Computed values

MoW3Se7Te in Pm, chlorine substitutional on selenium (site 5 of 7), 1/28 substitution; r2SCAN+D3(BJ); substitution energy 1.10 eV
MgSr2Sb2 (010) surface in Cmc21, 8.8 Å thick film; HSEsol; EA 2.07 eV
RbO4Br in Pnma; DFT-PBEsol; Debye temperature (elastic) 169.3 K
WTa4C2N3 in P3m1, neutral native carbon interstitial, 40-atom supercell, referenced to the pure elements; MACE-MPA-0 (machine-learned potential); defect formation energy 2.93 eV